Simulation summary

orthorhombic CuNi3 [Fmmm, No. 69] by r²SCAN -> net magnetic moment 0.48 μB per atom